Computed values

| compound | system | functional | remark | result |
|---|---|---|---|---|
| one N atom replacing one O atom in a-InGaZnO₄ | at an O site originally bonded to Zn at 1.96 Å, In at 2.03 Å, In at 2.08 Å | DD-PBE0 | a learned potential made the glass; not checked against measurements, and a related check on crystals missed; a single hole may be bound too weakly; one site in one model | transition level ε(+/0) measured down from the CBM 1.89 eV; transition level ε(0/−) measured down from the CBM 0.53 eV; transition level ε(+/0) measured from the VBM 1.44 eV; transition level ε(0/−) measured from the VBM 2.80 eV |
| substitutional fluorine impurity (F_O) in amorphous In-Ga-Zn-O of composition In:Ga:Zn = 4:2:3 | at an O site originally bonded to Zn at 2.08 Å, In at 2.11 Å, In at 2.18 Å, In at 2.21 Å | hybrid DFT (HSE06) | a learned potential made the glass; not checked against measurements; one site in one model | transition level ε(+/−) measured down from the CBM -0.95 eV |
| self-trapped holes (a peroxide at charge +2) in amorphous In-Ga-Zn oxide (In:Ga:Zn = 2:1:1) | on atoms within a few Å of an O site at the top of the valence band, originally bonded to Zn at 1.98 Å, In at 2.15 Å, In at 2.17 Å, In at 2.32 Å | DFT (r2SCAN) | a learned potential made the glass; not checked against measurements, and a related check on crystals missed; one site in one model | transition level ε(2+/0) measured down from the CBM 1.02 eV; transition level ε(2+/0) measured from the VBM 0.06 eV |
| substitutional N on the O site in amorphous In-Ga-O (In:Ga = 2:1) | at an O site originally bonded to Ga at 1.85 Å, Ga at 1.87 Å, In at 2.30 Å | HISS | a learned potential made the glass; not checked against measurements, and a related check on crystals missed; one site in one model; may include the glass's own relaxation | transition level ε(+/−) measured down from the CBM 0.97 eV; transition level ε(+/−) measured from the VBM 2.34 eV |
| oxygen vacancy in amorphous In₂O₃ | mean over samples | hybrid DFT (HSE06) | a learned potential made the glass; not checked against measurements; the RPA puts such levels lower in energy; some of its traps are shallow in r2SCAN, and may ionise in a larger cell | (+2/0) charge transition level below the conduction band minimum, between the most stable site of each charge state -0.62 eV |
| interstitial O in amorphous In-Ga oxide (In:Ga = 1:2) | at a site where it rests at charge 0 as a peroxide ion, with O bonded to Ga at 2.00 Å, In at 2.27 Å, and O bonded to Ga at 1.91 Å, Ga at 2.02 Å | DFT (r2SCAN) | a learned potential made the glass; not checked against measurements, and a related check on crystals missed; the RPA puts such levels lower in energy; one site in one model | transition level ε(0/2−) measured down from the CBM 1.09 eV |
| substitutional Cl on the O site in amorphous In-Zn-O (In:Zn = 1:2) | at an O site originally bonded to Zn at 1.88 Å, In at 2.03 Å, In at 2.05 Å | DFT (r2SCAN) | a learned potential made the glass; not checked against measurements; one site in one model; the ion has left its site, so it's more like an interstitial near a neutral vacancy; includes a lasting rearrangement of the glass; in a larger cell the conduction band may take its electrons | transition level ε(+/−) measured down from the CBM -0.70 eV |
| one F atom replacing one O atom in a-Ga₂O₃ | at an O site originally bonded to Ga at 1.86 Å, Ga at 1.86 Å, Ga at 1.89 Å | HSE06 (relaxed in HSE06) | a learned potential made the glass; not checked against measurements; one site in one model; may include the glass's own relaxation | transition level ε(+/−) measured down from the CBM 0.07 eV |
| substitutional Cl on the O site in amorphous In-Ga-O (In:Ga = 1:5) | at an O site originally bonded to Ga at 1.91 Å, Ga at 2.06 Å, Ga at 2.07 Å, In at 2.33 Å | DD-PBE0 | a learned potential made the glass; not checked against measurements; one site in one model; includes a lasting rearrangement of the glass | transition level ε(+/−) measured down from the CBM -0.28 eV |
| substitutional chlorine impurity (Cl_O) in amorphous In-Ga-Zn-O of composition In:Ga:Zn = 1:3:6 | mean over sites | hybrid DFT (HSE06) | a learned potential made the glass; not checked against measurements; some of its traps are shallow in r2SCAN, and may ionise in a larger cell | transition level ε(+/−) measured down from the CBM -0.37 eV |
| O interstitial in amorphous In-Ga-Zn-O (In:Ga:Zn = 5:1:3) | at a site where it rests at charge 0 as a peroxide ion, with O bonded to Ga at 2.03 Å, Zn at 2.14 Å, In at 2.37 Å, and O bonded to Zn at 2.13 Å, Zn at 2.21 Å, In at 2.31 Å | HISS | a learned potential made the glass; not checked against measurements, and a related check on crystals missed; one site in one model | transition level ε(0/2−) measured down from the CBM 1.02 eV; transition level ε(0/2−) measured from the VBM 2.03 eV |
| O interstitial in amorphous In-Ga-Zn-O (In:Ga:Zn = 3:2:1) | at a site where it rests at charge 0 as a peroxide ion, with O bonded to In at 2.10 Å, In at 2.12 Å, and O bonded to Zn at 2.18 Å, In at 2.21 Å | HISS | a learned potential made the glass; not checked against measurements, and a related check on crystals missed; one site in one model | transition level ε(0/2−) measured down from the CBM 1.13 eV; transition level ε(0/2−) measured from the VBM 1.93 eV |